crystal; symmetry; functional; result
rhombohedral Be15Re2Gd2; R-3m; r2SCAN; "density 6.32 g/cm³; energy above competing phases 139 meV/atom; cohesive energy 4.32 eV/atom; states at Fermi level 0.27 per eV per atom"
tetragonal OsMnSr2O6; I4/m; r2SCAN; "density 7.08 g/cm³; cohesive energy 5.53 eV/atom; states at Fermi level 0.092 per eV per atom"